First-principles data

DFT-HSE06 predicts that Al$_8$Ga$_2$P$_4$SbAs$_5$ (C2, monoclinic) has an energy of mixing from GaAl4P2As3 and GaAl4P2Sb3 in the Imm2 structure of 8.955 meV/atom.